Computed values

We ran r2SCAN+SOC on Au4InSn3 in Pmm2 (on the lattice of Au4AgSn3) and found that its electronic density of states near the Fermi level (within about 0.2 eV) is 0.297 states/eV per atom.
When As2BaLu2 in I4/mmm (lattice fixed to that of BaSc2As2) is calculated with r2SCAN+SOC, the electronic density of states near the Fermi level (within about 0.2 eV) is 0.760 states/eV per atom.
We ran r2SCAN meta-GGA on AlAs4Ga3 in P3m1 and found that its volume is 22.8 Å³/atom.
When BaCaSe4Sr2 in Cmmm ((010) biaxial strain, ε = -0.75%) is calculated with DFT (PBEsol) (remark: without LO-TO splitting), the highest Γ-point phonon frequency is 203 cm⁻¹.
We ran AFQMC on Al3BAs4 in Pmm2 and found that its energy of cohesion is 3.955 eV per atom.
When Ag2F6HgMg in R3 (lattice fixed to that of Na2MgHgF6) is calculated with DD-PBE0, the calculated direct band gap is 4.995 eV.
We ran PET-OMat-S (machine-learned potential) on AuIrPtTi in Pmmm (lattice fixed to that of TiIrPtNi) and found that its min. optical phonon freq. at Γ (imag. as negative) is 131.7 cm⁻¹.
We ran DFT (PBEsol) on Y3AlGeO8 in Cm and found that its volume is 12.9 Å³/atom.